Calculated properties

With TM, we obtain for RhCo2Ni2Al5 [P4/mmm] (remark: doubtful: the cell isn't fully relaxed) a formation enthalpy of -0.71 eV atom⁻¹.

With r2SCAN, we obtain for Pb₂Ti₄O₉F₂ [C2/m, No. 12] (+2% biaxial strain in (010), no Poisson relaxation) a CBM effective mass of 1.62 m_e.

With r2SCAN, we obtain for BaTiF₆ [R-3m, No. 166] a volume of 14.3 Å³ per atom.

Calculations on Cd₅SeTe₄ [I-4m2, No. 119] with vdW-DF2 yield a volume of 36.9 Å³ per atom.